Calculated properties

Zr2Pd2Cu2InGa (P-4m2) | r²SCAN | absorptive part of the interband relative permittivity at 0.5 eV: 13 | absorptive part of the interband relative permittivity at 0.75 eV: 25 | absorptive part of the interband relative permittivity at 1 eV: 32 | absorptive part of the interband relative permittivity at 1.25 eV: 28 | absorptive part of the interband relative permittivity at 1.5 eV: 23 | absorptive part of the interband relative permittivity at 2 eV: 14
tetragonal LaNiN (P4_2/mmc) | r²SCAN | absorptive part of the interband relative permittivity at 3 eV: 8.2 | absorptive part of the interband relative permittivity at 5 eV: 6.5